low-density amorphous InGaZnO4 (5.24 g/cm³), In atom (bonded to 5 O; 2.79 Å from the defect) at interstitial H (charge -1; as H on metal; nearest metals Zn at 1.8 Å, In at 1.9 Å, In at 2.8 Å, Ga at 2.8 Å and In at 3.1 Å); HSE06 on r²SCAN geometries (remark: such values missed their lab check, which had only other elements; a learned potential made the glass; usually not the lowest form at this charge); ¹¹⁵In C_Q: 133 MHz
amorphous oxide with a metal composition of In:Ga:Zn = 4:1:1, In atom (bonded to 6 O at 2.15 to 2.26 Å), quenched structure 2, no defects; HSE06 on r²SCAN geometries (remark: such values missed their lab check, which had only other elements; a learned potential made the glass); ¹¹⁵In C_Q: 210 MHz